{"compound": "cadmium zinc sulfide (CdZn2S3)", "space_group": "#44", "system": "(100)-oriented surface, 5.8 Å film", "method": "HSE06", "ionisation energy [eV]": 6.6}
{"compound": "intermetallic Zr4TiZn", "space_group": "#123", "method": "GGA-PBEsol", "remark": "without LO-TO splitting", "ω_max(Γ) [cm-1]": 226}
{"compound": "vanadium molybdenum silicide (VMoSi)", "space_group": "#189", "system": "(10-10)-oriented surface, 23.0 Å film", "method": "r²SCAN", "E_vac − EF [eV]": 4.6}
{"compound": "intermetallic BaMgPt2In", "space_group": "#119", "method": "HISS", "K0 [GPa]": 76}